DFT results

(110) tetragonal Al₃FeSc₄ surface in P4/mmm, No. 123, slab: large by RPBE => adsorption energy of H by RPBE -1.15 eV, adsorption energy of CH3 by RPBE -0.21 eV, adsorption energy of H less that of CH3 by RPBE -0.94 eV
Fe6GaAl5 in Cmmm, (010) surface by RPBE => adsorption energy of H by RPBE -0.009 eV
orthorhombic Cu₅PdLa₂ in Cmcm, No. 63 by RPBE => adsorption energy of H by RPBE -0.44 eV
(100) orthorhombic Zr₅Ge₂Te₂ surface in Cmce, No. 64 by RPBE => adsorption energy of H by RPBE -0.66 eV
(110) Ti3P-type Ta₃Si surface by RPBE => adsorption energy of H by RPBE -0.81 eV
MnSn2 in I4/mcm, (110) surface by RPBE => adsorption energy of H by RPBE -0.20 eV, adsorption energy of S by RPBE -1.36 eV, adsorption energy of H less that of S by RPBE 1.16 eV
η2-AlCu in C2/m, No. 12 by RPBE => adsorption energy of H by RPBE -0.04 eV
(001) tetragonal Mo₃Ta₃N₄ surface in P4mm, No. 99 by RPBE => adsorption energy of H by RPBE -0.136 eV
tetragonal Zr₂Si in I4/mcm, No. 140 by RPBE => adsorption energy of H by RPBE -0.94 eV
Zr4Ru7Ge6 in Im-3m, (111) surface by RPBE => adsorption energy of H by RPBE -0.73 eV, adsorption energy of NH2 by RPBE -0.70 eV, adsorption energy of H less that of NH2 by RPBE -0.03 eV
(221) orthorhombic Pt₅Mn₃ surface in Cmmm, No. 65 by RPBE => adsorption energy of H by RPBE -0.40 eV, adsorption energy of CH3 by RPBE 0.72 eV, adsorption energy of H less that of CH3 by RPBE -1.12 eV
(011̄2) rhombohedral Zr₅Hf₃N₈ surface in R3̄m, No. 166 by RPBE => adsorption energy of H by RPBE -0.25 eV, adsorption energy of N by RPBE 0.64 eV, adsorption energy of H less that of N by RPBE -0.894 eV